DFT results

r2SCAN meta-GGA gives a substitutional Mg impurity at the W site (MgW) in α-tungsten trioxide (P4/ncc) (substituted fraction x = 1/8) (remark: doubtful: the cells may differ in a second way, such as a distortion that only some of them made, so their differences needn't come from the stated change) a substitution energy of 8.13 eV.
AM05 predicts that the tetragonal TaCu (1 1 0) surface (P4/nmm) (7.9-Å-thick slab) has a work function of 3.95 eV.
BEEF-vdW gives CaBi2O4 (Fdd2) a calculated smallest direct gap of 1.656 eV.
DFT (PBEsol) gives a substitutional In impurity at the Cd site (InCd) in monoclinic K2CdAsH (P2_1/m) (substituted fraction x = 1/8) a substitution energy of 0.72 eV.
EAM (force field) predicts that the tetragonal ordered TaW0.5Mo0.5 (1 1 0) surface (P4/mmm) (4.5-Å-thick slab) has a surface energy of 2.15 J/m².
r2SCAN meta-GGA gives the cubic CaMgGa2 (1 1 0) surface (Fm-3m) (7.3-Å-thick slab) a work function of 3.69 eV.
r2SCAN meta-GGA predicts that Ga substituting for Cd in MgCdZnS3 (Cm) (25% Ga) has a lattice constant a of 13.23 Å, a lattice constant b of 3.968 Å, a lattice constant c of 5.651 Å, a mean distance from the doped site to its 4 nearest neighbours of 2.481 Å and a change in volume per atom of -0.151 %.
r2SCAN meta-GGA predicts that the (101) surface of tetragonal TlS (I4/mcm) (5.1 Å film) has an electron affinity of 3.44 eV.
DFT (PBEsol) predicts that tetragonal HfZr4C4N (I4/mmm) has an elastic constant C33 of 521.1 GPa, an elastic constant C44 of 171.0 GPa, a Poisson's ratio (Hill average) of 0.199, a longitudinal speed of sound in a polycrystal of 7.811 km/s, a transverse speed of sound in a polycrystal of 4.787 km/s and an elastic Debye temperature of 678.5 K.
r2SCAN meta-GGA gives a substitutional Pb impurity at the Sn site (PbSn) in triclinic La8CuSn2 (P-1) (substituted fraction x = 1/6) a lattice constant a of 5.291 Å, a lattice constant b of 6.985 Å, a lattice constant c of 10.45 Å and a change in volume per atom of 0.235 %.
r2SCAN meta-GGA gives W2Ru6Si3Ge (I4mm) a formation energy of -0.37 eV per atom.
r²SCAN+SOC predicts that a neutral vacant Hf site (VHf) in monoclinic HfPTe (C2/m) (30-site supercell) has a density of states within about 0.4 eV of the Fermi level of 0.312 states/eV per atom.